Computed values

| Compound | Space group | Method | Heat of formation [eV per atom] |
|---|---|---|---|
| CeSi | Pnma | r2SCAN | -0.74 |